Task: estimate the r2SCAN on HSE06 geometries result for Y_Hf–Mg_Hf in monoclinic HfO₂ (charge 0, spin 1/2, about C1 symmetry, nucleus: O with 3 Hf at 2.06 to 2.12 Å, 2.56 Å from the atom with the most spin) (remark: in a test radical the isotropic part was over 25% off the all-electron value).
Answer: isotropic ¹⁷O hyperfine coupling a -12.0 MHz and axial ¹⁷O hyperfine coupling b (A∥ = a + 2b) -10.7 MHz

Task: estimate the r2SCAN+rVV10 result for a C atom (in C4H10Ga; bonded to 3 H and C; one of 2 alike) of the adsorbed product of the step O-H* + GaEt3 → O-GaEt2* + C2H6 on hydroxylated rutile SnO2(110), with 4.7 terminal OH and 4.7 bridging OH per nm² (coverage 0.78 per nm²) (remark: the product may have lower forms).
Answer: bond length C-H 1.09 Å, bond length C-C 1.53 Å and height above the adsorbate-free surface's top heavy atom 2.1 Å

Task: estimate the PBEsol on HSE06 geometries result for vanadium incorporated on the gallium sublattice in ZB GaAs (charge -1, spin 3/2, about C3v symmetry, nucleus: Ga with 4 As at 2.42 to 2.46 Å, 3.93 Å from the atom with the most spin, mean of 3 alike) (remark: rough, as it's sensitive to the k-mesh; the isotropic part lacks core polarization).
Answer: isotropic ⁶⁹Ga hyperfine coupling a 18.8 MHz and axial ⁶⁹Ga hyperfine coupling b (A∥ = a + 2b) 0.44 MHz

Q: What does RPBE//rev-vdW-DF2 give for adsorbed CH₃C(CH₃)N on θ-CuAl₂(101) with mixed Al/Cu termination (remark: the same calculation in rev-vdW-DF2 missed its lab check)?
A: The formation energy (against CH4(g), NH3(g) and H2(g)) is 2.89 eV.